Computed values

Fm-3m Ir(100) on Pm-3m BaZrO3(100) / r²SCAN+rVV10 / shortest distance across: 2.20 Å / interface dipole: 2.71 eV
P21/m HfTe3(10-1) on Fd-3m La2Zr2O7(110) / r²SCAN+rVV10 / shortest distance across: 2.00 Å / interface dipole: 1.69 eV
film of Ti5Si3(0001) (P6_3/mcm) on ZnSb(001) (Pbca) / r²SCAN+rVV10 / shortest distance across: 2.43 Å / interface dipole: -1.50 eV
film of HoRh(111) (Pm-3m) on CuNbO3(021) (C2/m) / r²SCAN+rVV10 / shortest distance across: 2.11 Å / interface dipole: -0.721 eV
film of PdSb2(100) (Pa-3) on RbH(100) (Fm-3m) / r²SCAN+rVV10 / shortest distance across: 1.80 Å / interface dipole: 2.03 eV
film of ZnGa2Se4(100) (I-4) on SiO2(001) (P4_12_12) / r²SCAN+rVV10 / shortest distance across: 1.86 Å
film of Ni3C(01-12) (R-3c) on Li3As(0001) (P6_3/mmc) / r²SCAN+rVV10 / shortest distance across: 2.26 Å / interface dipole: 2.61 eV
film of TbAs(100) (Fm-3m) on CaSe(100) (Fm-3m) / r²SCAN+rVV10 / shortest distance across: 2.92 Å / interface dipole: 0.605 eV
Cmcm ScGe2(021) on Fm-3m CaS(100) / r²SCAN+rVV10 / shortest distance across: 2.62 Å / interface dipole: 1.03 eV
film of InN(0001)B (P6_3mc) on V2O5(001) (P2_1/m), coincidence cell 2 / r²SCAN+rVV10 / shortest distance across: 2.23 Å
film of Zr5Te4(110) (I4/m) on GaN(11-20) (P6_3mc) / r²SCAN+rVV10 / shortest distance across: 2.11 Å / interface dipole: -0.907 eV
P-6m2 WN(10-10) on P42/nmc ZrO2(001), fit 2 / r²SCAN+rVV10 / shortest distance across: 2.78 Å / interface dipole: -0.137 eV
film of SiTe2(0001) (P-3m1) on ZnS(111)A (F-43m) / r²SCAN+rVV10 / shortest distance across: 3.02 Å / interface dipole: -0.396 eV
film of CoGa(110) (Pm-3m) on MgO(100) (Fm-3m) / r²SCAN+rVV10 / shortest distance across: 2.40 Å / interface dipole: 1.58 eV
film of Au(110) (Fm-3m) on AgInS2(110) (I-42d) / r²SCAN+rVV10 / shortest distance across: 2.38 Å / interface dipole: -0.381 eV
film of YH2(110) (Fm-3m) on GaSb(110) (F-43m) / r²SCAN+rVV10 / shortest distance across: 2.72 Å / interface dipole: -2.67 eV
film of Ru(0001) (P6_3/mmc) on TiO2(101) (P4_2/mnm) / r²SCAN+rVV10 / shortest distance across: 2.02 Å / interface dipole: 0.0728 eV
film of HoRh(100) (Pm-3m) on GeO2(100) (P4_2/mnm) / r²SCAN+rVV10 / shortest distance across: 2.13 Å / interface dipole: -1.62 eV
Fm-3m Al(100) on P-3m1 Mg3Sb2(0001), fit 2 / r²SCAN+rVV10 / shortest distance across: 2.77 Å / interface dipole: 0.810 eV
film of W(110) (Im-3m) on CuAlTe2(001) (I-42d), coincidence cell 2 / r²SCAN+rVV10 / shortest distance across: 2.61 Å / interface dipole: -0.659 eV
Fm-3m Ag(110) on C2/c YNbO4(010) / r²SCAN+rVV10 / shortest distance across: 2.35 Å / interface dipole: 0.320 eV
film of ScNi2(110) (Fd-3m) on ZnS(110) (F-43m) / r²SCAN+rVV10 / shortest distance across: 2.17 Å / interface dipole: -0.436 eV
I4/mmm NbGa3(112) on P63mc AlN(11-20) / r²SCAN+rVV10 / shortest distance across: 2.11 Å / interface dipole: 0.415 eV
film of MoO2(100) (P4_2/mnm) on AlN(10-10) (P6_3mc), coincidence cell 2 / r²SCAN+rVV10 / shortest distance across: 1.77 Å / interface dipole: 1.60 eV